| Crystal | Symmetry | Theory | Remark | Average high-frequency dielectric constant | n∞ (orientational average) |
|---|---|---|---|---|---|
| SrAgO2 | C2/m, No. 12 | DFT (PBEsol) | doubtful | 10.65 | 3.264 |
| Ca2HgZnSe4 | R3m, No. 160 | r2SCAN meta-GGA | doubtful | 5.774 | 2.403 |